Computed values

InGaZnO$_{4}$ (IGZO) (P2/m), Al–vacancy defect pair (Al$_{\mathrm{Ga}}$–V$_{\mathrm{Zn}}$), row-type Ga/Zn arrangement, net charge: -2, defect symmetry: C1 | r2SCAN meta-GGA | mean separation of the defect's aluminum atom from 3 neighbouring oxygen atoms: 1.804 Å | net spin magnetic moment: 0 μ_B
α-quartz silicon dioxide, Al–N defect pair (Al$_{\mathrm{Si}}$–N$_{\mathrm{O}}$), charge state 0, C1 symmetry | RPBE at r2SCAN's lattice | mean separation of the defect's aluminum atom from 3 neighbouring oxygen atoms: 1.717 Å | bond length r(N–Si) in the defect centre: 1.761 Å